Computed values

Compound  Functional  Remark  Adatom jump rate per path on the terrace at 25 °C [s⁻¹]  Adatom jump rate per path on the terrace at 100 °C [s⁻¹]  Adatom jump rate per path on the terrace at 250 °C [s⁻¹]  Adatom jump rate per path on the terrace at 400 °C [s⁻¹]
single Cr adatom at a close-packed step of Rh(100)  transition-state theory on r2SCAN+rVV10 with PBEsol's prefactor  this method missed its lab check on barriers; the program warned about an electronic state; functionals disagree on its spin; the slab's magnetism may be an artefact  26  4800  1.8e+06  5e+07
a single Sb adatom at an A step (with a square microfacet) of Al(111)  transition-state theory on r2SCAN+rVV10  this method missed its lab check on barriers  5.3e+08  2.8e+09  1.9e+10  5.4e+10
single Mo adatom at a square-microfacet (A-type) step on the Ag(111) surface  transition-state theory on PBEsol with r2SCAN+rVV10's prefactor  the same calculation in r2SCAN+rVV10 missed its lab check on barriers; the adatom is metastable, as it's lower once it enters or rearranges the surface; only a scale, as the barrier is under 3 kT  1.6e+11  2.4e+11  3.7e+11  4.7e+11